Q: What does r²SCAN+rVV10 give for the etch step (*O)3Si(CH3) + HCl(g) → (*O)2SiCl(CH3) + *OH (HCl breaking the Si-O back bond) on a-SiO$_2$ with 4.1 Si-CH$_3$ groups/nm² (reaction site: Si, initial bonds to O: 1.61, 1.64 and 1.66 Å, to C: 1.84 Å, bond broken: 1.66 Å, cell area: 1.45 nm²) (remark: one patch of a glass that a learned potential made; one site of one small amorphous model)?
A: The computed band gap of the thin slab before the reaction step, including surface states is 6.14 eV and the computed gap between the highest occupied and lowest unoccupied levels of the thin slab at the TS, including surface states is 5.45 eV.